DFT results

When an O atom (neighbours Ga at 1.83 Å (which has 4 O), In at 2.12 Å (5 O), In at 2.15 Å (5 O); 4.0 Å from the defect) at an O vacancy holding one H (charge +1; as H on metal; the missing O was bonded to 3 In; nearest metals In at 2.0 Å, In at 2.1 Å, In at 2.3 Å, Zn at 3.1 Å and In at 3.1 Å) in non-crystalline InGaZnO4 is calculated with LAK ΔSCF on r2SCAN geometries (remark: not checked against measurements; a learned potential made the glass; without the cell's charged background, about 0.2 eV higher per unit of positive charge), the O 1s core-level binding energy shift relative to the O average in the defect-free film is -0.16 eV.